We ran r²SCAN on r²SCAN+rVV10 geometries on a free-standing ZrO₂ slab (parent phase: non-polar orthorhombic Pbcn, orientation: (100), cation layers: 6) (indexed on a 5.0 × 5.6 × 5.2 Å cell, bare) (remark: not checked against measurements; the Pbcn crystal isn't quite a minimum; it may have no barrier to the lower form; only metastable) and found that its magnitude of the vacuum-level offset between the two faces is 0.00 eV. When a free-standing (001) slab of tetragonal (P42/nmc) HfO₂ with 2 cation layers (indexed on a 3.6 × 3.6 × 5.2 Å cell, with 2 H2O taken up on each face per 25 Å² cell) is calculated with LDA on r²SCAN+rVV10 geometries (remark: not checked against measurements; it may have no barrier to the lower form; sensitive to the arrangement of H; only metastable), the magnitude of the vacuum-level offset between the two faces is 0.44 eV.